First-principles data

Within r2SCAN+rVV10, the reaction Ru(tmm)(CO)3 → Ru(tmm)(CO)2* + CO* (Ru(tmm)(CO)3 = tricarbonyl(trimethylenemethane)ruthenium) at a full inhibitor layer of butanoic acid (bound by nPrCOOH → C4H7O2* + ½ H2; 5.6 per nm²) on bare TiN(100) (1.78 nm² cell) (remark: not checked against measurements; from a constrained structure, not a true saddle) is found to have a TS energy relative to separated reactants of 4.23 eV and a transition-state energy difference between the inhibited and uninhibited surfaces (inhibited − uninhibited, each at its best site) of 5.00 eV.
Within transition-state theory on rev-vdW-DF2//r2SCAN+rVV10, the reaction Ru(tmm)(CO)3 → Ru(tmm)(CO)2* + CO* (Ru(tmm)(CO)3 = tricarbonyl(trimethylenemethane)ruthenium) at a full inhibitor layer of (dimethylamino)trimethylsilane (bound by SiMe3(NMe2) → SiC3H9* + C2H6N*; 1.1 per nm²), less one molecule per cell, on (2×2) oxygen-covered Ru(0001) surface (¼ ML in threefold hcp sites) (at a gas pressure of 10 Pa, in a 1.76 nm² simulation cell) (remark: not checked against measurements; with estimated vibrations) is found to have an Arrhenius Ea of the reaction from the adsorbed state at 250 °C of 0.39 eV, a log10 of the first-order rate constant for reaction of the adsorbed species, in s⁻¹, at 250 °C of 9.3, a log10(k_−1/s⁻¹) for the reverse step at 250 °C of 6.9 and a log10 of the site-normalised forward rate (s⁻¹) at 250 °C, reverse step neglected of 4.2.
Within rev-vdW-DF2//r2SCAN+rVV10, the reaction O-H* + MoO2Cl2 → O-MoO2Cl* + HCl at a full inhibitor layer of bis(dimethylamino)dimethylsilane (bound by SiMe2(NMe2)2 + H* → SiC4H12N* + C2H7N; 1.7 per nm²), less one molecule per cell, on amorphous HfO2 with 6.7 OH per nm² (1.19 nm² cell) (remark: not checked against measurements; one patch of a glass that a learned potential made) is found to have a ΔE, separated reactants → adsorbed products of -0.97 eV and a reaction energy from the separated reactants to the separated products of -0.47 eV.
The reaction O-H* + MoO2Cl2 → O-MoO2Cl* + HCl at a full inhibitor layer of pyridine (bound by pyridine → C5H4N* + H*; 2.0 per nm²), less one molecule per cell, on a-MoO3 surface (4.1 OH nm⁻²) representing the native oxide of molybdenum (at a gas pressure of 10 Pa, in a 1.46 nm² simulation cell) was studied in transition-state theory on r2SCAN+rVV10 (remark: not checked against measurements; a structure isn't fully relaxed; one patch of a glass that a learned potential made; with estimated vibrations), where its Arrhenius-form activation energy for release of the gaseous product from the surface at 400 °C equals 0.53 eV, its log10 of the frequency factor for desorption of the gaseous product in s⁻¹ at 400 °C equals 16.8 and its log10 of the rate coefficient for desorption of the gaseous product in s⁻¹ at 400 °C equals 12.9.